Calculated properties

monoclinic CoGe in C2/m, (010) surface, 9.3 Å film | LDA | workfunction: 5.0 eV
(11-20) CuPt-ordered GaP0.5As0.5 surface in R3m, no. 160, 3.9 Å thick layer | HSEsol | computed lowest direct bandgap: 2.619 eV [experimental value: GaP0.5As0.5 (alloy, F-43m): smallest direct gap = 2.04 eV (polycrystal, 1e+17 carriers per cm³, 300 K, electroreflectance)]
ScCdInO4 in R3m, (11-20) surface, 3.4 Å film | PBE0+D3(BJ)-ATM | electron affinity (EA): 3.0 eV
MoNiP in P-62m, no. 189, point defect P_Mo^{×}, 27 atoms per supercell, pure elements as reference | r²SCAN+SOC (remark: doubtful: it includes the strain energy of another functional's geometry) | formation energy E_f: 2.5 eV